Simulation summary

- NbPd$_{3}$/Ge (110) Schottky contact: r²SCAN interface energy 0.30 J/m²
- CaSnO$_{3}$/KTa$_{0.5}$Nb$_{0.5}$O$_{3}$ heterojunction, coherently strained to (001)-oriented SrTiO$_{3}$: a dielectric-dependent hybrid+SOC (remark: this method failed a lab check: barrier for electrons) electron barrier from the first layer into the second -1.176 eV
- Y$_{2}$C/SiGe (110) Schottky contact: r²SCAN interface energy -0.32 J/m²
- RuB$_{2}$ (110)/Bi$_{2}$TeO$_{5}$ (100) contact: r2SCAN+rVV10 with HSE06 band edges (remark: this method failed a lab check: a barrier's change between two metals on one substrate) electron barrier 0.82 eV, hole barrier 2.26 eV
- TiCu2Al on Si(110): r²SCAN interface energy 0.95 J/m²
- P21/c MoO2(100) on Immm K2PtS2(013): r2SCAN+rVV10 with HSE06 band edges (remark: this method failed a lab check: a barrier's change between two metals on one substrate) electron barrier 1.47 eV, hole barrier 0.94 eV
- Cmcm CrB(111) on Fddd Sc2Se3(001): r2SCAN+rVV10 shortest distance across 2.50 Å, interface dipole 0.56 eV
- ScZn on AlN(0001): r2SCAN with HSE06 band edges (remark: this method failed its lab check) electron barrier 2.91 eV, hole barrier 2.69 eV
- Ti/AlP (110) Schottky contact: r²SCAN interface energy -1.05 J/m²
- AgAuF$_{4}$ (100) on SnO (001): r2SCAN+rVV10 with HSE06 band edges valence offset (film less substrate) -1.19 eV, conduction offset (film less substrate) 0.87 eV
- a-Hf$_{0.5}$Si$_{0.5}$O$_{1.71}$N$_{0.19}$/4H-SiC stack: r²SCAN (remark: a learned potential made the glass) insulator density 5.445 g/cm³, insulator's optical permittivity 3.186
- CdSTe (Te fraction 0.375)/AlGaSb (Al fraction 0.375) heterojunction, coherently strained to (110)-oriented GaSb: HSE06+SOC (remark: this method failed a lab check: barrier for electrons) electron barrier from the first layer into the second 0.890 eV
- Fd-3m TiW(111) [bcc (111)] on P63/mmc YSF(0001): r2SCAN+rVV10 (remark: this method failed a lab check: work of separation) work of separation 1.79 J/m²
- InAs/In0.6875Al0.3125As0.75Sb0.25 on InAs(110): HSE06+SOC electron barrier from the first layer into the second 0.440 eV, hole barrier from the first layer into the second -0.114 eV, calculated first layer's gap 0.300 eV, calculated second layer's gap 0.625 eV
- KTaO$_{3}$/La$_{0.5}$Y$_{0.5}$Sc$_{0.5}$Lu$_{0.5}$O$_{3}$ heterojunction, coherently strained to (001)-oriented La$_{0.5}$Y$_{0.5}$Sc$_{0.5}$Lu$_{0.5}$O$_{3}$: a dielectric-dependent hybrid+SOC calculated first layer's gap 3.623 eV, calculated second layer's gap 6.454 eV
- GaSb (110) deposited on AgAlTe$_{2}$ (110): r2SCAN+rVV10 work of separation 1.02 J/m², shortest distance across 2.65 Å, interface dipole -0.06 eV